Simulation summary

| formula | case | theory | remark | result |
|---|---|---|---|---|
| clean Al(111) | surface Al atom (bonded to 2 Al, and to 2 C and 2 Co of the adsorbate; 1.8 Å above the adsorbate-free surface's top heavy atom) beside reacted dicobalt hexacarbonyl tert-butylacetylene (rearranged), adsorption density 0.91 nm⁻² | PBEsol ΔSCF on r2SCAN+rVV10 geometries | its lab check passed, but had no case like this; other products may be lower | Al 2p3/2 core-level binding energy (CLBE, Fermi-level reference, aligned to one measured peak) 73.01 eV; aluminum 2p3/2 core-electron binding energy shift (ΔCEBE) from the same level in the substrate 0.37 eV |
| amorphous Al2O3 surface at a coverage of 7.2 OH per nm² | surface Al atom (bonded to 4 O, and to N of the adsorbate; 1.0 Å below the adsorbate-free surface's top heavy atom) beside intact adsorbed Ta(NMe2)5, adsorption density 0.45 nm⁻² | PBEsol ΔSCF on r2SCAN+rVV10 geometries | its lab check passed, but had no case like this; one small patch, and a learned potential made the glass; the surface is metastable, as it has a lower form; partly dissociated, with a bond stretched by over 18%; its calibration, in a metal, may not carry over; at best metastable, as a reacted form is lower; a bond of the surface opens | Al 2p3/2 binding energy (referenced to the vacuum level of the adsorbate-free surface, calibrated to one measured line) 79.10 eV |